Calculated properties

When a neutral Se vacancy in PtSe2 (R-3m) is calculated with r²SCAN+rVV10, the change in total supercell magnetisation on introducing a vacancy is 0.00 μ_B.
When SrCu4Ag intermetallic (#65) is calculated with r2SCAN meta-GGA, the bulk modulus B_0 is 87 GPa.